Calculated properties

Within r2SCAN, Li3NbSe3Te (No. 160) is found to have a lowest zone-center optical phonon frequency (negative if imaginary) of 46.49 cm-1, an average high-frequency dielectric constant of 3.567, a long-wavelength index of refraction (isotropic average) of 1.889 and a linear birefringence (e-ray index minus o-ray index) of 0.068.

IORb3 (No. 221) was studied in r2SCAN, where its lowest zone-center optical phonon frequency (negative if imaginary) equals 42.23 cm-1.

NbAu (Pmma) (on the lattice of NbPt) was studied in SevenNet-0 (machine-learned potential), where its lowest zone-center optical phonon frequency (negative if imaginary) equals 45.16 cm-1.

CSi6Sn (No. 6) (-2.25% biaxial strain parallel to (100)) was studied in PBEsol (remark: doubtful), where its lowest zone-center optical phonon frequency (negative if imaginary) equals 31.15 cm-1.

Within rVV10, Li2RuCl6 (R-3) is found to have a lowest zone-center optical phonon frequency (negative if imaginary) of 89.39 cm-1.

A15 Mo3Al (Pm-3n) was studied in PBEsol, where its lowest zone-center optical phonon frequency (negative if imaginary) equals 161.4 cm-1.

Cd4GeO8Sn (No. 12) (+0.5% biaxial strain parallel to (010)) was studied in PBEsol, where its lowest zone-center optical phonon frequency (negative if imaginary) equals 58.33 cm-1.

Within PBEsol, F6RbW (No. 148) (remark: doubtful: the cells may be in different spin or electronic states, so their differences needn't come from the stated change) is found to have a lowest zone-center optical phonon frequency (negative if imaginary) of 40.52 cm-1.

Within PET-MAD-S 1.6 (machine-learned potential), F6HgZr (No. 148) (remark: doubtful: it relaxed to a cell whose proportions differ from the given one's by over 8%) is found to have a lowest zone-center optical phonon frequency (negative if imaginary) of 77.58 cm-1.

In the lab, Ga2O3 (β, C2/m) at ambient pressure shows a thermal conductivity of 21 W/(m K). beta-Ga2O3 (C2/m) (at 5 GPa) was studied in PBEsol, where its lowest zone-center optical phonon frequency (negative if imaginary) equals 105.1 cm-1, its average lattice thermal conductivity at 300 K equals 18.89 W/(m·K) and its mean κ_lat of the monoisotopic crystal at T = 300 K equals 19.10 W/(m·K).

Within HSE06, AsAuP (No. 156) is found to have a lowest zone-center optical phonon frequency (negative if imaginary) of 116.3 cm-1.

MoTaTiW (No. 47) was studied in PET-MAD-S 1.6 (machine-learned potential), where its lowest zone-center optical phonon frequency (negative if imaginary) equals 116.0 cm-1.